Simulation summary

| compound | symmetry | case | measured | theory | remark | result |
|---|---|---|---|---|---|---|
| GeO2 | I213 | - | GeO2 (hexagonal, P3121): formation enthalpy = -132.6 kcal/mol, or -1.917 eV/atom | r2SCAN | - | energy of formation -1.65 eV per atom |
| antiperovskite Ni3ZnC | - | - | - | PBE | - | bulk modulus 196 GPa |
| NbVB3 | Cmcm | - | - | r2SCAN | - | volume 9.2 Å³ per atom |
| Na3La3Sn2Ge | Pmc21 | - | - | r2SCAN | - | volume 29.3 Å³ per atom |
| Br | Pm-3n | - | Br2 (solid, Cmce): density = 4.05 g/cm³ (solid) | r2SCAN+D3 | - | density 4.52 g/cm³; energy above competing phases 478 meV/atom; states at Fermi level 1.49 per eV per atom |
| Th2(CN2)N2 | C2/m | - | - | r2SCAN+rVV10 | - | volume 19.3 Å³ per atom |
| In2TeSe2 | P61 | - | - | DD-RSH-CAM with spin-orbit coupling | - | computed band gap 2.04 eV |
| Sr2Mn3P3F | P4/nmm | - | - | r2SCAN+rVV10 | - | computed least direct gap 0.73 eV |
| Rb4Mn3F12 | I41/amd | - | - | r2SCAN+U | - | density 4.02 g/cm³; energy above competing phases -14 meV/atom |
| RbPbThF7 | P21/m | - | - | HSE06 | - | computed least direct gap 6.67 eV |
| Cs3(OH)3·2H2O | Amm2 | - | - | r2SCAN+rVV10 | - | volume 13.7 Å³ per atom |
| CaAuAs | P63/mmc | - | - | r2SCAN | - | energy of formation -0.99 eV per atom |
| Tm2O3 | C2/m | gap: HSE06, wavelength: 589, thickness: 500 | - | an independent-particle absorption spectrum (PBE, shifted to HSE06's gap) | - | Abbe number 50.6 |
| La6Al2As7 | R-3 | - | - | r2SCAN | - | volume 27.8 Å³ per atom |
| Fe2OCl4 | Amm2 | - | - | r2SCAN+U | - | largest atomic moment 3.52 μB; magnetisation 0.00 T; lead of parallel spins over the best other order -218 meV per magnetic atom |
| Ce2MnFe3 | R-3m | - | - | r2SCAN | - | volume 16.9 Å³ per atom |
| Ta2RhB2 | P4/mnc | - | - | PBE | - | energy of formation -0.68 eV per atom |
| Fe3Ni | P4/mmm | - | - | r2SCAN | - | density 8.10 g/cm³; energy above competing phases 42 meV/atom; cohesive energy 4.69 eV/atom; states at Fermi level 0.64 per eV per atom |
| BaTiGeO5 | C2/c | - | - | r2SCAN | - | computed least direct gap 3.21 eV |
| Cs2MnWO6 | P-6m2 | - | - | r2SCAN+U | - | largest atomic moment 2.51 μB; magnetisation 0.00 T; lead of parallel spins over the best other order -108 meV per magnetic atom |
| NaLiCO3 | P-62m | - | - | DD-r2SCANH | - | computed band gap 9.22 eV |
| LuV2Ga4 | I4/mmm | - | - | r2SCAN | - | lead of parallel spins over the best other order -126 meV per magnetic atom |
| Ba2CoSbO6 | P4/mbm | - | - | r2SCAN+U | - | volume 13.5 Å³ per atom |
| AsSeI | P21/c | - | - | r2SCAN+rVV10 | - | density 5.17 g/cm³; energy above competing phases -21 meV/atom; cohesive energy 2.59 eV/atom |
| Mg5Ni2Mn5O7 | P4/mmm | - | - | r2SCAN | the magnetic order is undecided | net moment 0.24 μB per atom |
| Rb2UO4 | I4/mmm | - | - | r2SCAN+rVV10 | - | density 6.02 g/cm³; energy above competing phases -97 meV/atom; cohesive energy 5.60 eV/atom |
| KCaBr3 | Cmcm | - | - | PBE | - | volume 33.7 Å³ per atom |
| Rb2OsO4 | P63/mcm | - | - | r2SCAN | - | largest atomic moment 0.73 μB; magnetisation 0.19 T |
| Ni3BSb | Pm-3m | - | - | r2SCAN | - | net moment 0.00 μB per atom |
| HoAu2 | I4/mmm | - | - | r2SCAN | - | density 15.11 g/cm³; energy above competing phases -88 meV/atom; states at Fermi level 0.34 per eV per atom |
| Co2ZnGa2 | C2/m | - | - | r2SCAN | - | largest atomic moment 1.33 μB; magnetisation 0.00 T; size of the spin polarisation at Fermi level 0.0 %; lead of parallel spins over the best other order -34 meV per magnetic atom |
| Re2BeSi3 | C2 | - | - | r2SCAN | - | volume 12.3 Å³ per atom |